Calculated properties

one-shot HSE06 on r2SCAN+rVV10 orbitals and geometries predicts that a t-ZrO2 (101) slab in vacuum (P42/nmc, 6 cation layers) (bare (1×2) cell, 1 Si_Zr per 91 Å², dopants in the outermost cation layer, indexed on a 3.6 × 3.6 × 5.2 Å cell) (remark: not checked against measurements) has a Si dopant formation energy with α-cristobalite as the source and m-ZrO2 as the sink of 0.749 eV per Si.